Computed values

Task: estimate the HISS result for a RaSr$_{2}$S$_{3}$(11$\bar{2}$0) slab [No. 164] (8.7 Å film).
Answer: calculated E$_{g}$^dir 3.337 eV

Task: estimate the PBEsol+D3 result for As on the S site (next to 3 Ba, 1 Ca and 2 Sr) in Ba$_{2}$SrCaS$_{4}$ [No. 10] (1 in 16).
Answer: total magnetic moment per cell 1 Bohr magnetons and maximum site-projected spin moment 0.569 Bohr magnetons

Q: What does SevenNet-0+D3(BJ) (machine-learned potential) give for Nb substituting for Si in BaSi2 [P4332] (1 in 16)?
A: The substitution energy is 1.70 eV.

Task: estimate the PBEsol result for scandium tantalate [No. 65].
Answer: mean electronic dielectric constant ε$_{∞}$ 5.353 and n$_{∞}$ (orientational average) 2.314

Q: What does HSE06 give for a Sn$_{3}$Ge$_{4}$(100) slab [No. 12] (14.1 Å film, hydrogen-capped)?
A: The ionization energy is 4.56 eV.

Task: estimate the B1WC result for Tl on the In site (site 1 of 4) in InGaTe$_{2}$ [No. 156] (8.33% Tl).
Answer: calculated maximum bandgap in the neighbourhood of the Fermi energy 0.916 eV and calculated electronic gap between occupied and empty levels 0.916 eV

Task: estimate the r²SCAN result for a Nb$_{2}$MoNi(110) slab [No. 123] (4.5 Å film).
Answer: E$_{surf}$ 2.26 J m⁻²

Q: What does HSE06 give for HfCuSn [No. 139]?
A: The density of states N(E) averaged over approximately E$_{F}$ ± 0.4 eV is 0.276 states/eV per atom.

Task: estimate the HSE06 result for a neutral vacancy on the Sn sublattice (site 3 of 3) in Sn$_{3}$GeO$_{5}$ [No. 4] (36-atom cell).
Answer: mean outward relaxation of the nearest neighbours around the defect 0.287 Å and greatest distance moved by any host atom 1.025 Å

Task: estimate the LDA result for Se on the Te site (site 1 of 2) in Y$_{4}$SiGeTe$_{2}$ [No. 10] (1 in 8).
Answer: density of states N(E) averaged over approximately E$_{F}$ ± 0.4 eV 0.250 states/eV per atom

Task: estimate the TASK result for MgS$_{2}$C$_{2}$O$_{6}$F$_{6}$ [No. 148].
Answer: calculated E$_{g}$^dir 9.590 eV

Task: estimate the optB88-vdW result for strontium hexafluorogermanate [No. 166].
Answer: VRH shear modulus G 26.77 GPa, Hill Young's modulus E$_{H}$ 71.00 GPa, second-order elastic constant C$_{11}$ 94.41 GPa, second-order elastic constant C$_{12}$ 57.16 GPa and second-order elastic constant C$_{13}$ 38.01 GPa

Task: estimate the r2SCAN+rVV10 result for C on the B site in YRh$_{2}$NiB [No. 10] (1 in 6).
Answer: density of states N(E) averaged over approximately E$_{F}$ ± 0.4 eV 0.288 states/eV per atom

Q: What does MS0 give for the (100) surface of CaMgGa2Al [I-4m2] (10.6 Å film)?
A: The density of states N(E) averaged over approximately E$_{F}$ ± 0.2 eV is 0.377 states/eV per atom.

Task: estimate the LDA result for the (010) surface of Hg3SSe2 [Cc] (19.3 Å film).
Answer: ionization energy 5.40 eV

Q: What does r²SCAN give for a neutral Cu antisite on the Se site (4-fold site) in CsCuZrSe$_{3}$ [No. 63] (36-atom cell)?
A: The mean outward relaxation of the nearest neighbours around the defect is 0.102 Å and the greatest distance moved by any host atom is 0.125 Å.